[DFT-PBEsol] OsHfSi (P-62m), uniaxial strain ε = +2.4% along [11-20]: volume = 16 Å³/atom
[vdW-DF-cx] full-Heusler Co2CrSi: D(E) averaged from about 0.2 eV below to about 0.2 eV above E_F = 0.581 states/eV per atom, Fermi velocity averaged over the Fermi surface = 1.789 10⁵ m/s, degree of spin polarisation around E_F = 96.40 %, maximum site-projected spin moment = 2.006 μ_B
[rVV10] ScGe2SbTe5 (P3m1), biaxially strained by -2.4% in the (0001) plane: hole effective mass m_h* harmonically averaged over directions = 0.157 m_0, strain-induced change in total energy = 8.945 meV per atom, average in-plane stress (tensile positive) = -2.012 GPa
[rev-vdW-DF2] AlCrO2Cl2 (Pmm2), uniaxial strain ε = -1.5% along [010]: volume = 15 Å³/atom
[PET-MAD-S 1.6+D3(BJ) (machine-learned potential)] beta-Si3N4, initialized in the P63 phase: structural energy difference relative to the P63/m form = 0.00 meV per atom
[PET-OMAD-S (machine-learned potential)] anhydrite (CaSO4) (Cmcm), biaxially strained by +0.5% in the (100) plane: strain-induced change in total energy = 0.316 meV per atom, average in-plane stress (tensile positive) = 0.801 GPa
[HSEsol] GeZr3O8 (C222): calculated bandgap = 5.2 eV
[DFT-PBEsol] L12 Ru3Nb: D(E) averaged from about 0.2 eV below to about 0.2 eV above E_F = 1.091 states/eV per atom, Fermi velocity averaged over the Fermi surface = 4.969 10⁵ m/s